Computed values

Formula & Case & Method & Result \\
\hline
the third transition state in the aqueous cleavage of the Si-N bond of Si(OH)3-NHSi(NH2)3 (a cluster model of silicon nitride) by OH⁻ & 3 further explicit waters, etchant at 1 mol/L, associative path; at this point: Si-N breaks and H transfer & ωB97M-V/SMD//B3LYP-D4 & bond order (Wiberg) of the Si–N linkage to the departing fragment 0.21; charge of the central Si in Knizia's intrinsic atomic orbital scheme 1.88 e; IAO-derived partial atomic charge on the N being displaced -0.98 e \\
fourth transition state in the aqueous cleavage of the Si-N bond of SiF3-N(SiH3)2 (a cluster model of silicon nitride) by water (helped by acetic acid) & 3 further explicit waters, etchant at 1 mol/L, associative path; at this point: Si-N breaks & ωB97M-V/SMD//B3LYP-D4 & bond order (Wiberg) of the Si–N linkage to the departing fragment 0.23; charge of the central Si in Knizia's intrinsic atomic orbital scheme 2.04 e; IAO-derived partial atomic charge on the N being displaced -1.14 e \\
the fourth transition state in the aqueous cleavage of the Si-N bond of Si(NHSiH3)(NH2)2-NHSiH3 (a cluster model of silicon nitride) by water (helped by NH3) & 3 further explicit waters, etchant at 1 mol/L, associative path; at this point: Si-N breaks & ωB97M-V/SMD//B3LYP-D4 & bond order (Wiberg) of the Si–N linkage to the departing fragment 0.22; charge of the central Si in Knizia's intrinsic atomic orbital scheme 1.73 e; IAO-derived partial atomic charge on the N being displaced -0.96 e \\
the third intermediate in the aqueous cleavage of the Si-N bond of Si(NH2)F2-N(SiH3)2 (a cluster model of silicon nitride) by F⁻ with NH4⁺ & 3 further explicit waters, etchant at 1 mol/L, its parts already together, associative path; at this point: adduct & ωB97M-V/SMD//B3LYP-D4 & bond order (Wiberg) of the Si–N linkage to the departing fragment 0.58; charge of the central Si in Knizia's intrinsic atomic orbital scheme 1.88 e; IAO-derived partial atomic charge on the N being displaced -1.33 e; Wiberg bond order of the new Si–O bond 0.55 \\
intermediate in the aqueous cleavage of the Si-N bond of Si(SiH3)3-NHSiH3 (a cluster model of silicon-rich nitride) by HF2⁻ & 3 further explicit waters, etchant at 1 mol/L, associative path; at this point: adduct & ωB97M-V/SMD//B3LYP-D4 & bond order (Wiberg) of the Si–N linkage to the departing fragment 0.32; charge of the central Si in Knizia's intrinsic atomic orbital scheme 0.51 e; IAO-derived partial atomic charge on the N being displaced -0.98 e; Wiberg bond order of the new Si–F bond 0.42 \\
fifth transition state in the aqueous cleavage of the Si-N bond of Si(NH2)F2-NHSiH3 (a cluster model of silicon nitride) by water (helped by NH3) & 3 further explicit waters, etchant at 1 mol/L, associative path; at this point: H transfer & ωB97M-V/SMD//B3LYP-D4 & bond order (Wiberg) of the Si–N linkage to the departing fragment 0.54; charge of the central Si in Knizia's intrinsic atomic orbital scheme 1.85 e; IAO-derived partial atomic charge on the N being displaced -1.06 e \\
second transition state in the aqueous cleavage of the Si-N bond of Si(NHSiH₃)(NH₂)₂-NH₂ (a cluster model of silicon nitride) by water & 3 further explicit waters, in pure water, associative path; at this point: Si-N breaks & ωB97M-V/SMD//B3LYP-D4 & bond order (Wiberg) of the Si–N linkage to the departing fragment 0.13; charge of the central Si in Knizia's intrinsic atomic orbital scheme 1.77 e; IAO-derived partial atomic charge on the N being displaced -0.84 e \\
second reaction intermediate of Si-N bond breaking in the wet etching of SiCN by aqueous HF₂⁻ (cluster model SiF₃-N(CH₃)SiH₃) & 3 further explicit waters, etchant at 1 mol/L, associative path; at this point: adduct & ωB97M-V/SMD//B3LYP-D4 & bond order (Wiberg) of the Si–N linkage to the departing fragment 0.47; charge of the central Si in Knizia's intrinsic atomic orbital scheme 2.05 e; IAO-derived partial atomic charge on the N being displaced -0.81 e \\
fifth intermediate in the aqueous cleavage of the Si-N bond of Si(OH)2-NH in the ring Si(OH)2NH(SiH2NH) (a cluster model of silicon nitride) by water (helped by H3PO4) & 3 further explicit waters, etchant at 1 mol/L, associative path; at this point: adduct & ωB97M-V/SMD//B3LYP-D4 & bond order (Wiberg) of the Si–N linkage to the departing fragment 0.39; charge of the central Si in Knizia's intrinsic atomic orbital scheme 1.79 e; IAO-derived partial atomic charge on the N being displaced -0.95 e \\
third intermediate in the aqueous cleavage of the Si-N bond of Si(NH2)2F-N(SiH3)2 (a cluster model of silicon nitride) by H3PO4 with H3O⁺ & 3 further explicit waters, etchant at 1 mol/L, its parts already together, associative path; at this point: adduct & ωB97M-V/SMD//B3LYP-D4 & bond order (Wiberg) of the Si–N linkage to the departing fragment 0.64; charge of the central Si in Knizia's intrinsic atomic orbital scheme 1.79 e; IAO-derived partial atomic charge on the N being displaced -1.33 e \\
intermediate in the aqueous cleavage of the Si-N bond of Si(OH)3-NH2 (a cluster model of silicon nitride) by F⁻ & 6 further explicit waters, etchant at 1 mol/L, associative path; at this point: adduct & ωB97M-V/SMD//B3LYP-D4 & bond order (Wiberg) of the Si–N linkage to the departing fragment 0.40; charge of the central Si in Knizia's intrinsic atomic orbital scheme 1.85 e; IAO-derived partial atomic charge on the N being displaced -0.77 e; Wiberg bond order of the new Si–F bond 0.46 \\
third intermediate of the wet etch of SiCN by aqueous HF, for cleavage of the Si-N bond of the cluster SiF₃-NHCH₃ & 3 further explicit waters, etchant at 1 mol/L, associative path; at this point: adduct & ωB97M-V/SMD//B3LYP-D4 & bond order (Wiberg) of the Si–N linkage to the departing fragment 0.45; charge of the central Si in Knizia's intrinsic atomic orbital scheme 1.98 e; IAO-derived partial atomic charge on the N being displaced -0.62 e; Wiberg bond order of the new Si–O bond 0.40 \\
first transition state for cleavage of the Si-N bond in the silicon nitride cluster model Si(OH)₃-NHSiH₃ by aqueous OH⁻ & 1 further explicit water, etchant at 1 mol/L, associative path; at this point: Si-O forms and H transfer & ωB97M-V/SMD//B3LYP-D4 & bond order (Wiberg) of the Si–N linkage to the departing fragment 0.74; charge of the central Si in Knizia's intrinsic atomic orbital scheme 1.85 e; IAO-derived partial atomic charge on the N being displaced -1.20 e; Si-O WBO (bond being formed) 0.20 \\
the second intermediate in the aqueous cleavage of the Si-N bond of Si(NH2)3-NH2 (a cluster model of silicon nitride) by OH⁻ & 2 further explicit waters, etchant at 1 mol/L, associative path; at this point: adduct & ωB97M-V/SMD//B3LYP-D4 & bond order (Wiberg) of the Si–N linkage to the departing fragment 0.39; charge of the central Si in Knizia's intrinsic atomic orbital scheme 1.72 e; IAO-derived partial atomic charge on the N being displaced -0.79 e; Wiberg bond order of the new Si–O bond 0.57 \\
third intermediate in the aqueous cleavage of the Si-N bond of Si(NH2)F2-NHSiH3 (a cluster model of silicon nitride) by HF2⁻ with NH4⁺ & 3 further explicit waters, etchant at 1 mol/L, its parts already together, associative path; at this point: adduct & ωB97M-V/SMD//B3LYP-D4 & bond order (Wiberg) of the Si–N linkage to the departing fragment 0.66; charge of the central Si in Knizia's intrinsic atomic orbital scheme 1.90 e; IAO-derived partial atomic charge on the N being displaced -1.21 e; Wiberg bond order of the new Si–O bond 0.45 \\
eighth transition state in the aqueous cleavage of the Si-N bond of Si(NH2)2F-N(SiH3)2 (a cluster model of silicon nitride) by water (helped by NH3) & 3 further explicit waters, etchant at 1 mol/L, associative path; at this point: Si-N breaks & ωB97M-V/SMD//B3LYP-D4 & bond order (Wiberg) of the Si–N linkage to the departing fragment 0.17; charge of the central Si in Knizia's intrinsic atomic orbital scheme 1.82 e; IAO-derived partial atomic charge on the N being displaced -1.12 e \\